Formula & Space group & Case & Theory & Remark & Result & measured \\
\hline
cubic ScCaRaSbO$_{6}$ & F-43m & - & revTPSS & - & calculated bandgap 3.66 eV & - \\
alpha-Mg & - & neutral Mg vacancy, 36-atom cell, from the pure elements & DFT (LDA) & doubtful: it includes the strain energy of another functional's geometry & E$_{form}$ 0.86 eV & Mg (P63/mmc): vacancy formation energy = 0.89 eV (single-vacancy assignment uncertain) \\
triclinic Re$_{2}$SSe$_{2}$Te & P-1 & - & HSE06+D3 & - & calculated lowest direct bandgap 1.636 eV & - \\
tetragonal GaInAs$_{2}$ & I-42m & - & MACE-MPA-0 (machine-learned potential) & - & heat of formation -0.28 eV atom⁻¹ & - \\
orthorhombic K$_{2}$SiAs$_{2}$ & Ibam & Se replacing As, 1 in 12 & PBEsol+D3(BJ) & doubtful: it includes the strain energy of another functional's geometry & substitutional energy -0.11 eV & - \\
orthorhombic antiperovskite Ba$_{3}$GeO & - & (100)-oriented surface, 11.3 Å film & DFT-r2SCAN & - & ⟨d$_{NN}$⟩ 2.797 Å; height difference between the highest and lowest nuclei in the film 10.37 Å; minimum interatomic distance 2.520 Å & - \\
orthorhombic Al$_{4}$Au$_{3}$Ca$_{2}$Si$_{2}$ & Cmmm & (110)-oriented surface, 12.2 Å film & DFT (LDA) & doubtful & average DOS within approximately ±0.2 eV of the Fermi level 0.390 states/eV per atom & - \\
K2NiF4-type Ca$_{2}$SiO$_{4}$ & - & (001)-oriented surface, 17.4 Å film & DFT (LDA) & - & IP 4.27 eV & - \\